compound, system, method, remark, result
amorphous oxide with a metal composition of In:Ga:Zn = 2:1:3, hydroxyl's O at interstitial H (charge +1), LAK on r2SCAN geometries, such values missed their lab check; a learned potential made the glass; some sites include a lasting rearrangement of the glass, site-averaged magnitude of C_Q for ¹⁷O (8 sites) 5.03 MHz; smallest absolute ¹⁷O NQCC (C_Q) of 8 oxygen sites 3.10 MHz; largest absolute ¹⁷O quadrupole coupling constant C_Q among 8 sites 6.53 MHz; 1σ spread in the magnitude of C_Q(¹⁷O) across 8 sites 1.10 MHz
"individual Re atom on a free-standing graphene membrane with one C vacancy, its 3 undercoordinated neighbours replaced by N", -, HSE06+rVV10 on r2SCAN+rVV10 geometries, the same calculation in r2SCAN+rVV10 missed its lab check; a second code binds it more weakly; a lower state that displaces an atom of the sheet isn't counted, E_sheet + E_free atom − E_sheet+atom at the most stable site 4.06 eV